Computed values

AlAs5In7Sb3 [Pm], Te_As (site 1 of 5), substituted fraction x = 1/10 by hybrid DFT (HSE06) => calculated occupied-unoccupied gap 0.000 eV
CrI3 [P-31m], neutral Vac_I, 24-atom host supercell by HSE06+D3(BJ) => calculated occupied-unoccupied gap 0.374 eV, net magnetic moment of the simulation cell (spin only) 19 Bohr magnetons, largest local magnetic moment (spin contribution) 3.586 Bohr magnetons
trirutile Bi2MgO6 by WC => calculated occupied-unoccupied gap 0.000 eV
AlAu2Hf3 [Fd-3m], neutral Vac_Al, 24-atom host supercell by hybrid DFT (HSE06) => calculated occupied-unoccupied gap 0.000 eV
Al4Ga2N3P3 [P3m1], In_Ga (4-fold site), substituted fraction x = 1/8 by r2SCANh+SOC => calculated occupied-unoccupied gap 0.077 eV
Mg2Pb5S5Se2 [Cm], Cl_S (site 5 of 5), substituted fraction x = 1/15 by r2SCAN+rVV10 => calculated occupied-unoccupied gap 0.000 eV
As3GaIn7P5 [P3m1], neutral Vac_P (site 2 of 5), 48-atom host supercell by DFT (r2SCAN) => calculated occupied-unoccupied gap 0.000 eV
Ge4S4SnTe [Cm] by DFT (PBEsol) (remark: doubtful: this method may have relaxed the cell to another structure than the given one) => calculated occupied-unoccupied gap 0.022 eV
NbO10TaV2 [P1], neutral Va_O (site 1 of 10), 28-atom host supercell by r2SCAN+D3(BJ) => calculated occupied-unoccupied gap 0.472 eV
ordered GaSe0.5S0.5 [P-6m2], Ge_Ga (site 2 of 4), substituted fraction x = 1/24 by HSE06+D3(BJ) => calculated occupied-unoccupied gap 0.202 eV, largest local magnetic moment (spin contribution) 0.169 Bohr magnetons
Ga19N9P12Pb2 [P1], two solute atoms far from each other by r2SCAN-L => calculated occupied-unoccupied gap 0.000 eV
zinc-blende HgSe [F-43m], Zn substituting for Hg, 1 in 16 by hybrid DFT (HSE06) => calculated occupied-unoccupied gap 0.000 eV
MnO6SrTe [P312], neutral H_i, 27-atom host supercell by DD-r2SCANH => calculated occupied-unoccupied gap 2.009 eV, net magnetic moment of the simulation cell (spin only) 8 Bohr magnetons, largest local magnetic moment (spin contribution) 2.780 Bohr magnetons
NbNiO4 [I41md], neutral Vac_Nb, 36-atom host supercell by r2SCAN+rVV10 => calculated occupied-unoccupied gap 0.168 eV
Cu2HgSnSSe3 [Cm], Ge substituting for Sn, 1 in 4 by DFT (PBEsol) => calculated occupied-unoccupied gap 0.000 eV
InGaAl3N5 [Cm], C substituting for N (next to 2 Al, 1 Ga and 1 In), 1 in 15 by DFT (PBEsol) (remark: doubtful) => calculated occupied-unoccupied gap 0.000 eV
B-O5V2 [C2/c], Cl_O (site 1 of 3), x_Cl = 10% by hybrid DFT (HSE06) => calculated occupied-unoccupied gap 1.331 eV, net magnetic moment of the simulation cell (spin only) 1 Bohr magnetons, largest local magnetic moment (spin contribution) 0.683 Bohr magnetons
KNaHgTe2 [I-4m2], Sr substituting for K, 1 in 9 by DFT (PBEsol) => calculated occupied-unoccupied gap 0.000 eV, calculated widest gap in the density of states around E_F 0.233 eV
PSYZn, As_S in a sheet, substituted fraction x = 1/8 by HISS => calculated occupied-unoccupied gap 1.052 eV, net magnetic moment of the simulation cell (spin only) 1 Bohr magnetons, largest local magnetic moment (spin contribution) 0.507 Bohr magnetons
ilmenite-type GeMgO3 [R-3], Ru_Ge, substituted fraction x = 1/8 by DD-r2SCANH => calculated occupied-unoccupied gap 3.859 eV, net magnetic moment of the simulation cell (spin only) 2 Bohr magnetons, largest local magnetic moment (spin contribution) 1.682 Bohr magnetons
zinc-blende AsIn by DFT (PBEsol) => calculated occupied-unoccupied gap 0.000 eV
ordered Si0.5Ge0.25Sn0.25 [Fmm2] by DFT (r2SCAN) => calculated occupied-unoccupied gap 0.000 eV
ordered SnS1.5Te0.5, neutral Vac_S (site 1 of 2) in a sheet, 36-atom host supercell by DFT (PBEsol) => calculated occupied-unoccupied gap 0.000 eV
BeB2C2 [Pmmn], neutral C vacancy (site 2 of 3), 40-atom cell by DFT-LDA => calculated occupied-unoccupied gap 0.000 eV